[rev-vdW-DF2] C6H6* on CsCl-structured RuSi(110), Ru/Si-terminated, precovered with 14.4 Si nm⁻², 0.97 nm² cell (remark: this method missed its lab check on clean surfaces; it binds differently on the clean surface): adsorption energy relative to that on the clean surface (positive = destabilized) = 0.21 eV
[rev-vdW-DF2] (CH3)3CNH2/Rh(111) with 1.9 EtCp nm⁻² preadsorbed, 1.57 nm² cell (remark: this method missed its lab check on clean surfaces; the clean surface's cell may differ in width): adsorption energy relative to that on the clean surface (positive = destabilized) = 0.28 eV
[optB88-vdW//rev-vdW-DF2] SiH3SiH2SiH2 adsorbed on Co/Si-terminated CoSi(100) precovered with 1.3 iPr-amd per nm², 1.56 nm² cell, iPr-amd: N,N'-diisopropylacetamidinate (remark: the same calculation in rev-vdW-DF2 missed its lab check on clean surfaces; an adsorbate has partly split; an adsorbed state may be short-lived; the clean surface was searched harder than the layer; the clean surface's cell may differ in width): adsorption energy relative to that on the clean surface (positive = destabilized) = 0.51 eV
[RPBE//rev-vdW-DF2] Si3H8/Si-terminated NbSi2(10-12) with an I precoverage of 5.2 nm⁻², 1.53 nm² cell (remark: the same calculation in rev-vdW-DF2 missed its lab check on clean surfaces; an adsorbed state may be short-lived; it may split as it lands; it binds differently on the clean surface): adsorption energy relative to that on the clean surface (positive = destabilized) = 0.73 eV
[optB88-vdW//rev-vdW-DF2] Ru(EtCp)2 adsorbed on Al-terminated RuAl(100) precovered with 22.3 Ru per nm², 1.61 nm² cell (remark: the same calculation in rev-vdW-DF2 missed its lab check on clean surfaces; an adsorbate's ring lies on the surface, and has nearly left its metal; it may split as it lands; the search may have missed a lower arrangement of the layer; it binds differently on the clean surface): adsorption energy relative to that on the clean surface (positive = destabilized) = -4.24 eV
[optB88-vdW//rev-vdW-DF2] AlI3 adsorbed on Al/Ni-terminated NiAl(110) precovered with 3.0 Me-amd per nm², 1.64 nm² cell, Me-amd: N,N'-dimethylacetamidinate (remark: the same calculation in rev-vdW-DF2 missed its lab check on clean surfaces; a pose with a barely broken bond is lower; an adsorbed state may be short-lived; it may split as it lands; the clean surface's cell may differ in width; it binds differently on the clean surface): adsorption energy relative to that on the clean surface (positive = destabilized) = 1.32 eV
[optB88-vdW//rev-vdW-DF2] SiH3SiH2SiH2 adsorbed on Ni/Si-terminated NiSi(111) precovered with 1.9 dmap per nm², 1.54 nm² cell, dmap: 1-dimethylamino-2-propoxide (remark: the same calculation in rev-vdW-DF2 missed its lab check on clean surfaces; the layer has a lower arrangement that the search missed; the clean surface's cell may differ in width): adsorption energy relative to that on the clean surface (positive = destabilized) = -0.24 eV
[optB88-vdW//rev-vdW-DF2] SiH3SiH2 adsorbed on Si-terminated Mo3Si(110) precovered with 14.8 F per nm², 1.35 nm² cell (remark: the same calculation in rev-vdW-DF2 missed its lab check on clean surfaces; the surface itself rearranges; the layer rearranges into a higher form than its reference, and a lower one may exist; an adsorbate has partly split; the layer has a lower arrangement that the search missed; may include a further rebuilding of the surface): adsorption energy relative to that on the clean surface (positive = destabilized) = 1.44 eV
[r²SCAN+rVV10//rev-vdW-DF2] NO adsorbed on Ir(111) precovered with 2.5 Me-amd per nm², 1.61 nm² cell, Me-amd: N,N'-dimethylacetamidinate (remark: the same calculation in rev-vdW-DF2 missed its lab check on clean surfaces; the clean surface's cell may differ in width): adsorption energy relative to that on the clean surface (positive = destabilized) = -0.26 eV
[r²SCAN+rVV10//rev-vdW-DF2] NiCp adsorbed on Si-terminated NiSi2(111) precovered with 15.6 Ni per nm², 1.15 nm² cell (remark: the same calculation in rev-vdW-DF2 missed its lab check on clean surfaces; it binds differently on the clean surface): adsorption energy relative to that on the clean surface (positive = destabilized) = 0.01 eV
[RPBE//rev-vdW-DF2] CHOH on Ru(10-15) with 1.2 dmpd nm⁻² preadsorbed, 1.69 nm² cell, dmpd: 2,4-dimethylpentadienyl (remark: the same calculation in rev-vdW-DF2 missed its lab check on clean surfaces; the clean surface's cell may differ in width): adsorption energy relative to that on the clean surface (positive = destabilized) = 0.00 eV
[optB88-vdW//rev-vdW-DF2] SiH3SiHSiH3 adsorbed on Si-terminated CoSi2(111) precovered with 3.4 (EtCp) per nm², 1.49 nm² cell (remark: the same calculation in rev-vdW-DF2 missed its lab check on clean surfaces; an adsorbate has partly split; a bond is so stretched that an adsorbate may be little more than its pieces; an adsorbed state may be short-lived; the layer has a lower arrangement that the search missed; the clean surface was searched harder than the layer; the clean surface's cell may differ in width): adsorption energy relative to that on the clean surface (positive = destabilized) = 1.83 eV